Calculated properties

zinc-blende ZnS(110) with one H2S per outermost Zn, two thirds intact and one third as SH + H, O atom (bonded to Mo; accepting an H bond from S; one of 2 alike) of intact adsorbed MoO2Cl2, coverage 0.82 per nm² by HSE06 ΔSCF on r2SCAN+rVV10 geometries (remark: not checked against measurements; the surface is metastable, as it has a lower form; less sure, as electrons probably drifted into a level that the hole pulls down) → O 1s XPS chemical shift referenced to the O atom bonded to Mo in the free MoO2Cl2 molecule -2.55 eV
hydroxylated (-111) surface of monoclinic HfO2 with 2.3 terminal and 2.3 bridging OH groups per nm², O atom (in C9H21O3Ti; bonded to C and Ti) of the adsorbed product of the step O-H* + Ti(OiPr)4 → O-Ti(OiPr)3* + iPrOH, coverage 0.76 per nm² by r2SCAN ΔSCF on r2SCAN+rVV10 geometries (remark: not checked against measurements; the product may have lower forms) → O 1s binding energy shift referenced to the O bonded to C and Ti in gas-phase TTIP -0.03 eV, initial-state part of the O 1s shift (relative to O bonded to C and Ti in gaseous Ti(OiPr)4) 0.99 eV
amorphous In-Ga oxide (In:Ga = 2:1), O atom (of a hydroxyl; neighbours Ga at 2.02 Å (which has 5 O), In at 2.14 Å (4 O), In at 2.48 Å (6 O); H at 0.977 Å; 0.98 Å from the defect) at interstitial H (charge -1; as a hydroxyl; nearest metals Ga at 2.5 Å, In at 2.5 Å, In at 2.9 Å, In at 2.9 Å and Ga at 2.9 Å) by HSE06 ΔSCF on r2SCAN geometries (remark: a learned potential made the glass; metals trap two of the electrons, and in HSE06 such forms are almost never as stable as charge +1; includes a lasting rearrangement of the glass; without the cell's charged background, about 0.2 eV higher per unit of positive charge) → XPS chemical shift ΔEb of the O 1s level relative to its mean in the defect-free film 1.65 eV
A-type La2O3, substitutional Ge on the La site paired with the O vacancy, charge +1, on the O site with 4 La at 2.37 to 2.45 Å, atom: O with 5 La at 2.41 to 2.77 Å, 3.5 Å from the defect by r2SCAN ΔSCF (remark: such values missed their lab check) → O 1s BE shift referenced to the same crystallographic site in the pristine host -0.15 eV, O 1s binding energy minus its site-averaged value in the defect-free lattice -0.42 eV, initial-state contribution to the O 1s core-level shift relative to the same site in the perfect crystal -0.22 eV, final-state contribution to the O 1s core-level shift relative to the same site in the perfect crystal 0.07 eV